Calculated properties

Q: What does DFT-r2SCAN give for a germanium dopant on a copper site (Ge_Cu) in L12 PdCu₃ (substitution level 1/24)?
A: The substitution energy E_sub is -0.7 eV.

Q: What does DFT-r2SCAN give for a carbon dopant on a boron site (C_B) in cubic CaB₁₂Sn (space group Fm3̄m, cubic) (substitution level 1/48)?
A: The substitution energy E_sub is 0.8 eV.

Task: estimate the DFT-r2SCAN result for an indium dopant on a zinc site (In_Zn) (site 3 of 3) in tetragonal ordered Mg₀.₂₅Zn₀.₇₅Cu (space group P4/mmm, tetragonal) (substitution level 1/12).
Answer: substitution energy E_sub 0.4 eV

Q: What does DFT-HSE06 give for Nb substituting for Cd in CdSe (space group Fm-3m) (1 in 16) (remark: doubtful: it includes the strain energy of another functional's geometry)?
A: The substitution energy E_sub is 1.3 eV.

Task: estimate the PET-OMat-S (machine-learned potential) result for a silicon dopant on a gallium site (Si_Ga) in α-gallium(III) oxide (space group R3̄c, rhombohedral) (substitution level 1/16).
Answer: substitution energy E_sub -0.9 eV

Q: What does DFT-HSE06 give for a tellurium dopant on an antimony site (Te_Sb) in tetragonal ordered AlAs₀.₂Sb₀.₈ (space group I4̄, tetragonal) (substitution level 1/16) (remark: doubtful)?
A: The substitution energy E_sub is 0.6 eV.

Task: estimate the DFT-r2SCAN result for a tungsten dopant on a chromium site (W_Cr) (site 1 of 2) in tetragonal AgBiCr₂O₈ (space group I4̄, tetragonal) (substitution level 1/8) (remark: doubtful).
Answer: substitution energy E_sub -2.0 eV

Task: estimate the DFT-r2SCAN result for an indium dopant on a silicon site (In_Si) in hexagonal Ti₅Si₃ (pentatitanium trisilicide) (space group P6₃/mcm, hexagonal) (substitution level 1/12).
Answer: substitution energy E_sub 2.2 eV

Task: estimate the DFT-HSE06 result for a tungsten dopant on a titanium site (W_Ti) in rhombohedral Zr₂Ti₃Ir (space group R3̄m, rhombohedral) (substitution level 1/12).
Answer: substitution energy E_sub 0.3 eV

Q: What does r²SCAN+rVV10 give for a palladium dopant on a nickel site (Pd_Ni) in rhombohedral Ti₄Pt₃NiGe₄ (space group R3m, rhombohedral) (substitution level 1/4)?
A: The substitution energy E_sub is 0.0 eV.

Q: What does DFT-PBEsol give for a copper dopant on a germanium site (Cu_Ge) in tetragonal MgGeAs₂ (magnesium germanium arsenide) (space group I4̄2d, tetragonal) (substitution level 1/10)?
A: The substitution energy E_sub is 2.0 eV.

Q: What does DFT-PBEsol give for Pt substituting for Pd (next to 2 Pd, 6 Ru and 4 Ta) in Ta2Ru3Pd3 (space group Pmmm) (1 in 12)?
A: The substitution energy E_sub is -0.7 eV.

Q: What does DFT-r2SCAN give for an iron dopant on a rhodium site (Fe_Rh) (site 1 of 2) in orthorhombic NbRh (space group Pmma, orthorhombic) (substitution level 1/12)?
A: The substitution energy E_sub is 1.8 eV.

Task: estimate the DFT-PBEsol result for a copper dopant on an iron site (Cu_Fe) (8-fold site) in eta-Fe₅Si₃ (substitution level 1/20).
Answer: substitution energy E_sub 1.0 eV

Task: estimate the DFT-r2SCAN result for an indium dopant on a germanium site (In_Ge) (site 3 of 3) in tetragonal Y₂Pt₃AlGe₄ (space group P4̄m2, tetragonal) (substitution level 1/16).
Answer: substitution energy E_sub 0.9 eV

Task: estimate the DFT-HSE06 result for Co substituting for Ru in Ru2NiB2 (space group P4/mbm) (1 in 16) (remark: doubtful: it includes the strain energy of another functional's geometry).
Answer: substitution energy E_sub 1.0 eV

Q: What does DFT-HSE06 give for a phosphorus dopant on a sulfur site (P_S) (site 1 of 2) in orthorhombic ordered CdS₀.₆Se₀.₄ (space group Immm, orthorhombic) (substitution level 1/9)?
A: The substitution energy E_sub is 2.6 eV.

Q: What does r²SCAN+D3(BJ) give for S substituting for As in BaMgAsH (space group P3m1) (1 in 9)?
A: The substitution energy E_sub is -0.1 eV.

Task: estimate the PET-MAD-S 1.6 (machine-learned potential) result for a platinum dopant on a gold site (Pt_Au) in cubic BaAu₄Bi (space group F4̄3m, cubic) (substitution level 1/16).
Answer: substitution energy E_sub 0.0 eV

Task: estimate the DFT (LDA) result for a gold dopant on a nickel site (Au_Ni) in monoclinic Pt₃Ni₂CuAl₆ (space group P2/m, monoclinic) (substitution level 1/4) (remark: doubtful: it includes the strain energy of another functional's geometry).
Answer: substitution energy E_sub 0.7 eV

Task: estimate the DFT-PBEsol result for a hafnium dopant on a titanium site (Hf_Ti) in cubic ZrTi₂H₄ (space group Fd3̄m, cubic) (substitution level 1/16).
Answer: substitution energy E_sub 0.4 eV

Task: estimate the SCAN+rVV10 result for Pb substituting for Bi in Pd3Bi3Sb (space group R-3) (1 in 12) (remark: doubtful: it includes the strain energy of another functional's geometry).
Answer: substitution energy E_sub -0.1 eV

Task: estimate the DFT-r2SCAN result for a phosphorus dopant on a tellurium site (P_Te) (next to 1 Cd, 1 Pb and 4 Sn) in tetragonal Pb₂CdSnTe₄ (space group P4mm, tetragonal) (substitution level 1/16).
Answer: substitution energy E_sub 1.3 eV

Q: What does DFT (LDA) give for a tin dopant on a gallium site (Sn_Ga) (next to 4 P) in monoclinic In₅Ga₂P₅As₂ (space group Cm, monoclinic) (substitution level 1/6) (remark: doubtful: it includes the strain energy of another functional's geometry)?
A: The substitution energy E_sub is 0.8 eV.